{"formula": "Nb2WGe6", "sg": "C222, no. 21", "xc": "PBE", "density of states within about 0.2 eV of the Fermi level [states/eV per atom]": 0.336}
{"formula": "CaZrMn2Co2", "sg": "Imm2", "case": "+1% biaxial strain in the (001) plane", "xc": "LDA", "density of states within about 0.2 eV of the Fermi level [states/eV per atom]": 1.141, "spin polarisation near the Fermi level [%]": -3.51, "largest spin moment on one atom [μB]": 1.709}